Calculated properties

| crystal | space group | system | functional | remark | result |
|---|---|---|---|---|---|
| gaseous SrCl2 | - | name: strontium dichloride | binary-encounter-Bethe (BEB) theory on Hartree-Fock orbitals with an ωB97M-V threshold | this method missed its lab check | maximum total electron-impact ionization cross section 11.1 Å² |
| reaction Ir(C2H4)2(Cp)* → Ir(C2H4)2* + (Cp)* on Ir(211) precovered with 5.5 H per nm² | - | 1.82 nm² of surface per periodic cell | r2SCAN+rVV10//rev-vdW-DF2 | the same calculation in rev-vdW-DF2 missed its lab check on clean surfaces' barriers; the barrier may be far too high, as the path may not begin at the reactant's lowest pose | TS energy vs. gas-phase reactant -2.38 eV |
| the aqueous cleavage of the Si-N bond of Si(NH2)3-NH2 (a cluster model of silicon nitride) by water | - | 1 further explicit water, in pure water, associative path | DLPNO-CCSD(T)/CBS//B3LYP-D4 plus ωB97M-V/SMD solvation | this method missed its lab check | ΔG of the reactant complex vs. separated reactants (25 °C) 16.9 kJ/mol; ΔG$_{TS1}$ vs. isolated reactants (Si–O bond making plus 2 H transfers, T = 25 °C) 98.2 kJ/mol; ΔG(INT) vs. separated reactants (adduct, 25 °C) 5.4 kJ/mol; Gibbs energy ΔG of the post-reactive complex relative to the reactants at infinite separation (25 °C) -36.0 kJ/mol |
| (Ca, Sn) co-doped layered hexagonal GaN with 16.7% Ca and 16.7% Sn on the cation sites, layers held flat | - | no applied stress, one SQS realization with cell contents Ga$_{32}$Ca$_8$Sn$_8$N$_{48}$ | r2SCAN+rVV10 | - | cell volume divided by the number of cation sites 24.79 Å3; axial ratio c/a 1.348 |
| the aqueous cleavage of the Zr-O bond of Zr(OH)3-OZr(OH)3 (a cluster model of ZrO2) by HF | - | 6 further explicit waters, etchant at 1 mol/L, a path on which the metal first binds the new group | PBE0-D3(BJ)/SMD//B3LYP-D4 | this method missed its lab check; the vibrations don't confirm a saddle; includes the metal's uptake of water; the metal may hold too few waters; forms with a further bridge, which can be much lower, were left out | G$_{rel}$ of the 4th TS (Zr–O bond-breaking step, 25 °C, separated reactants as reference) -66.5 kJ/mol |
| Sb2Te3 | - | recoiling Te atom, tetradymite structure, bonded to 6 Sb, 140-atom cell at 0 K, at r2SCAN+rVV10's lattice, kicked about 3° off [11-20], 45° from pointing at a bonded neighbour, on a line that passes 0.2 Å from the Te atom 4.3 Å ahead, one trajectory after a recoil of 22.6 eV | RPBE on r2SCAN geometries | not checked against measurements; may depend on the cell's size, as an interstitial ended nearer an image of its vacancy | stored energy of the relaxed damage 3.85 eV |
| 3.12 cat.% Sr-doped tetragonal ZrO$_2$ (P42/nmc) with 1.56% compensating plus 1.56% uncompensated vacancies on the O sites | - | no applied stress, one SQS realization with cell contents Zr$_{31}$SrO$_{62}$ | DFT-PBEsol | the same calculation in r2SCAN+rVV10 missed its lab check | tr(ε^S)/3 (static, relative) 57.2; minimum principal static dielectric constant (clamped, constant strain) 22.8; intermediate principal component of the static permittivity tensor (clamped) 68.4; highest principal static relative permittivity at constant strain 80.3 |
| the reaction CH3NCH* → CH2NCH* + H* on Pt(111) | - | - | r2SCAN+rVV10//rev-vdW-DF2 | the same calculation in rev-vdW-DF2 missed its lab check | activation energy (E$_a$) relative to the adsorbed reactant state 0.81 eV |
| bare β-Si3N4(0001) | - | reaction ZrCl4 → ZrCl3* + Cl* (dissociative adsorption), calculated in a cell of 1.50 square nanometers | transition-state theory on rev-vdW-DF2//r2SCAN+rVV10 | r2SCAN+rVV10 missed its lab check on barriers; a higher saddle may lie on the way; other bonds change too | log_10 k(100 °C) for barrier crossing by the adsorbed reactant (k in s⁻¹) -11.4; log_10 k(200 °C) for barrier crossing by the adsorbed reactant (k in s⁻¹) -6.2; log_10 k(300 °C) for barrier crossing by the adsorbed reactant (k in s⁻¹) -2.7; log_10 k(400 °C) for barrier crossing by the adsorbed reactant (k in s⁻¹) -0.3 |
| the reaction SiF4* → SiF3* + F* on Ru/Si-terminated CsCl-type RuSi(110) precovered with 14.4 Si per nm² | - | 0.97 nm² cell | harmonic transition-state theory on RPBE//rev-vdW-DF2 | - | log10 of the rate constant of the forward reaction in s⁻¹ at 200 °C -2.9; log10 of the rate constant of the forward reaction in s⁻¹ at 300 °C -0.4; log10 of the rate constant of the forward reaction in s⁻¹ at 400 °C 1.4; log₁₀ of the surface reaction probability per collision from the gas phase at 300 °C -16.2 |
| HfO$_2$ on (001)-oriented Si | - | O atom (bonded to 2 Si at 1.64 to 1.74 Å with an angle of 148°; 1.7 Å from the defect's centre; 0.2 Å into the amorphous HfO2 from the interface) at a Si dangling bond (backed by two Si and one O) (charge -1; 0.1 Å into the Si from the interface) in a stack | hybrid DFT (HSE06) | one small model of the interface | ground-state intrinsic atomic orbital charge q$_{IAO}$ of O -0.89 e |
| the reaction Ni(tmeda)Cl2(g) + 6 SiH3Cl(g) → NiSi2(s) + tmeda(g) + 4 SiH2Cl2(g) + 5 H2(g) | - | tmeda: tetramethylethylenediamine | optB88-vdW//rev-vdW-DF2 | this method missed its lab check, putting depositions too far uphill | electronic energy of reaction -2.14 eV; Gibbs free energy change at 200 °C for gaseous reactants and products each at 1 bar -3.99 eV; Gibbs free energy change at 300 °C for gaseous reactants and products each at 1 bar -4.33 eV; Gibbs free energy change at 400 °C for gaseous reactants and products each at 1 bar -4.67 eV |
| amorphous In-Ga-Zn oxide (In:Ga:Zn = 1:4:1) | - | Ga atom (bonded to 5 O; 3.32 Å from the defect) at interstitial H (charge -1; as a hydroxyl; nearest metals Ga at 2.4 Å, Zn at 2.5 Å, Ga at 2.8 Å, In at 2.8 Å and Zn at 3.0 Å) | LAK on r2SCAN geometries | such values missed their lab check; a learned potential made the glass; metals trap two of the electrons, and in HSE06 such forms are almost never as stable as charge +1 | nuclear quadrupole coupling constant C_Q of ⁷¹Ga -12.3 MHz |
| amorphous InGaZnO4 | - | O atom (bonded to 1 In, 1 Ga and 1 Zn; to 1 In, 1 Ga and 2 Zn without the defect; 3.39 Å from the defect) at an O vacancy (charge +2; the missing O was bonded to 4 Zn; nearest metals Zn at 2.3 Å, Zn at 2.4 Å, Zn at 2.4 Å, Zn at 3.3 Å and Zn at 3.4 Å) | DFT (r2SCAN) | not checked against measurements; a learned potential made the glass; without the cell's charged background, about 0.2 eV higher per unit of positive charge; with the core hole its sign may differ | initial-state O 1s core-level shift (CLS) from the mean O binding energy in the defect-free film -0.31 eV; O 1s binding energy shift in the initial-state approximation, relative to the same atom without the defect -0.24 eV |
| Ti_Al at the Σ11 (113)[1-10] STGB in L1₂ Al$_3$Sc | - | 1.81 solute atoms/nm² | LDA + Landauer transport | the same calculation in r2SCAN missed its lab check on pure metals' clean boundaries; the functionals differ widely on the added resistance; what a magnetic solute adds depends strongly on the functional; the functionals differ on the solute's moment; may not be converged; its magnetic state is unsure | change in specific resistance relative to the clean grain boundary 0.090 fΩ m²; areal resistance 1.81 fΩ m²; electron reflection coefficient R (mean) 50.9 %; Landauer conductance per unit area 0.2818 ×10¹⁵ S/m² |
| amorphous In-Ga-Zn oxide (In:Ga:Zn = 5:1:6) | - | In atom (neighbours O at 2.07, 2.15, 2.19, 2.19, 2.20 and 2.48 Å; nearest metal Zn at 2.91 Å; 5.59 Å from the defect) at an O vacancy with one H 2.7 Å away (charge 0; as H on metal; the missing O was bonded to 2 In and 2 Zn; the metals nearest to the vacant site are In at 2.0 Å, Zn at 2.0 Å, In at 2.2 Å, Zn at 2.7 Å and Ga at 3.6 Å) | DFT (r2SCAN) | a learned potential made the glass; this form is never the stable one in HSE06 | s-orbital spin population in the atom's PAW sphere 0.002 electrons; p-projected spin density integrated over the atomic PAW sphere 0.002 electrons; spin-up minus spin-down d occupation in the atom's PAW sphere 0.002 electrons |
| Ga3AlP4 | P-43m | interstitial Pt, an ordered alloy | hybrid DFT (HSE06) | - | shortest Pt–P bond length, q = +1 2.24 Å; shortest Pt–P bond length, q = 0 2.34 Å |
| wurtzite ZnO co-doped with Na (25% of cation sites) and Al (25% of cation sites) | - | zero stress, one Zn$_{24}$Na$_{12}$Al$_{12}$O$_{48}$ special quasirandom structure (SQS), single-domain | DFT (r2SCAN) | not checked against measurements | second-order elastic constant C11 157 GPa; second-order elastic constant C12 87 GPa; second-order elastic constant C13 79 GPa; second-order elastic constant C33 154 GPa; second-order elastic constant C44 38 GPa |
| C–SiI$_2$ bond scission in cyclo[CH(SiI$_2$)CHCHCHCH]* giving (Cp)* + SiI$_2$* on Ni/Si-terminated NiSi(010) (lattice axes b < a < c) | - | - | optB88-vdW//rev-vdW-DF2 | the same calculation in rev-vdW-DF2 missed its lab check; a bond is so stretched that an adsorbate may be little more than its pieces; the barrier may be far too high, as the path may not begin at the reactant's lowest pose | activation energy (E$_a$) relative to the adsorbed reactant state 1.02 eV |
| Si-Br cleavage reaction between the HF$_2$⁻ anion and halogen-etched silicon in aqueous media (cluster model: Si(SiH$_3$)$_3$-Br) | - | 2 additional explicit H₂O, etchant at 1 mol L⁻¹, associative reaction path | ωB97M-V/SMD//B3LYP-D4 | this method missed its lab check | ΔG of the reactant complex vs. separated reactants (25 °C) 11.0 kJ/mol; ΔG(INT) vs. separated reactants (adduct, 25 °C) -22.5 kJ/mol; Gibbs energy ΔG of the post-reactive complex relative to the reactants at infinite separation (25 °C) -34.5 kJ/mol |
| rutile magnesium difluoride | - | interstitial tungsten atom (W$_\text{i}$) | hybrid DFT (HSE06) | a lower state may be missing; a charge may not be stable; this method missed its lab check on levels | zero-phonon line for hole capture in charge state +2 6.04 eV; structural relaxation energy after a defect of charge +2 captures a hole 3.08 eV; avg. phonon energy (h⁺ capture at q = +2) 48 meV; classical activation energy for non-radiative capture of a hole by the defect with charge +2 0.71 eV; PL peak position for radiative hole capture by the +2 charge state 2.96 eV; PL FWHM (300 K, hole capture, initial charge +2) 1.06 eV |
| bare Si0.5Ge0.5(100), with buckled dimers (p(2×2)) | - | recoil ejection of Ge from the surface, kick along the outward normal to the Ge atom, which has 3 Ge-Si bonds to the surface and lies 0.05 Å below the highest atom, 1.22 nm² cell at 0 K | PBEsol on r2SCAN geometries | not checked against measurements | unrelaxed removal energy of neutral Ge (all atoms fixed) 5.92 eV |
| wurtzite gallium mononitride | - | vacancy–scandium complex (VN–ScGa), charge -1, spin 1, about Cs symmetry, nucleus: Ga with 4 N at 1.92 to 1.95 Å, 5.42 Å from the atom with the most spin, mean of 2 alike | hybrid DFT (HSE06) | the ground state is unsure | e²qQ/h for ⁶⁹Ga -5.68 MHz; asymmetry parameter η 0.46; net spin within the atom's Voronoi cell 0.010 electrons; s-orbital spin population in the atom's PAW sphere 0.004 electrons; p-projected spin magnetization within the atom's PAW sphere 0.005 electrons; atomic d spin population ρ$_d$ (PAW sphere) 0.001 electrons |
| free-standing (100) slab of tetragonal (P42/nmc) ZrO$_2$ with 8 cation layers | - | clean (2×1) slab, indexed to a 3.6 Å × 3.6 Å × 5.2 Å cell | one-shot HSE06 on r2SCAN+rVV10 orbitals and geometries | not checked against measurements; it may have no barrier to the lower form; only metastable; the k-mesh can miss a band edge | surface ionization potential on the side where the vacuum level lies higher 7.77 eV; ionisation energy on the lower-vacuum-level side 6.42 eV; electron affinity of the surface with the higher vacuum level 3.48 eV; EA (lower-vacuum-level face) 2.14 eV; calculated electronic band gap (counting any surface states) 4.28 eV |
| N vacancy near the interface of SiO$_2$ on the polar faces of GaN | - | 0.7 Å into the GaN from interface 2, the N face, (000-1), of GaN against SiO2, at a site bonded to 3 Ga + 1 Si, Fermi level at the VBM of GaN, against N2 molecules | HISS | one site in one model; the defect moves or rebonds away from this site; includes a wider rearrangement of the stack; not checked against measurements | E$_{form}$(q = +3) -3.14 eV |
| interstitial O near the interface of amorphous HfO2 on amorphous In2O3 | - | 2.3 Å into the amorphous In2O3 from interface 2, bonded to 1 In + 1 O at charge +2, bonded to 3 In at charge -2 | HISS | one site in one model; a metastable level in HSE06; the glass itself may hold the carrier; the defect moves or rebonds away from this site; not converged with the cell's size; its depth differs with its charge; the same calculation in HSE06 missed its lab check | ε(0/-1) − E$_{VBM}$, a-In$_2$O$_3$ 2.84 eV; ε(-1/-2) − E$_{VBM}$, a-In$_2$O$_3$ 2.10 eV |
| diamond-cubic germanium | - | phosphorus–vacancy pair (VGe–PGe), net magnetization 0 μB (q = -1), 1 μB (q = -2) | hybrid DFT (HSE06) | the spin is unsure; depends on the cell's size | mass-weighted displacement ΔQ between charge states -1 and -2 2.73 amu^½ Å; peak atomic displacement for the -1/-2 charge-state pair 0.12 Å |
| the reaction CNH* → NH* + C* on Al/Cu-terminated θ-CuAl2(101) | - | - | rev-vdW-DF2 | - | d(C–N) at the transition state for the bond being cleaved 2.12 Å; magnitude of the imaginary frequency at the transition state in the rigid-slab approximation 345 1/cm; net QTAIM charge on the adsorbate in the transition state -3.11 e; zero-point energy correction to the forward activation energy -0.05 eV |
| regular Al-O bond near the interface of Al$_2$SiO$_5$ on GaN(0001) | - | 1.4 Å into the amorphous Al2SiO5 from interface 1, the Ga face, (0001), of GaN against Al2SiO5, total charge 0, reaction: Al-O + H2 → Al-H + H-O | r2SCAN+rVV10 + transition-state theory with a kT/h prefactor | one path at one site in one model; the bonds that change differ from those named; not checked against measurements | log10 of the forward rate constant (s⁻¹) from the ZPE-corrected barrier at 125 °C -19.1; log10 of the forward rate constant (s⁻¹) from the ZPE-corrected barrier at 400 °C -5.8; log10 k_−1 (k_−1 in s⁻¹, reverse step, ZPE-corrected) at 125 °C 7.8; log10 k_−1 (k_−1 in s⁻¹, reverse step, ZPE-corrected) at 400 °C 10.1 |
| BN | - | recoiling B atom, hexagonal BN structure, bonded to 3 N, 192-atom cell at 0 K, at r2SCAN+rVV10's lattice, kicked about 3° off [10-10], 59° from pointing at a bonded neighbour, on a line that passes 0.1 Å from the N atom 2.9 Å ahead, one trajectory after a recoil of 67.5 eV | HSE06 on r2SCAN geometries | not checked against measurements | maximum potential energy along the trajectory relative to the perfect crystal 47.96 eV |
| gaseous InCl3(CO) | - | name: carbonyltrichloroindium | r2SCAN-D4//ωB97X-D3(BJ) | not checked against measurements; another form is lower in this method | adiabatic electron affinity (AEA) with the anion as a loose complex of fragments 2.23 eV; VDE (fragmented anion, loosely held together) 3.48 eV |
| a-InGaZnO (In:Ga:Zn = 2:1:3) | - | Zn atom (bonded to 4 O; 3.44 Å from the defect) at interstitial H (charge +1; as a hydroxyl; nearest metals Ga at 2.5 Å, In at 2.5 Å, Ga at 2.8 Å, Zn at 2.9 Å and In at 2.9 Å) | DFT (r2SCAN) | such values missed their lab check; a learned potential made the glass | electric quadrupole interaction constant C_Q(⁶⁷Zn) 23.8 MHz; electric field gradient asymmetry parameter 0.35 |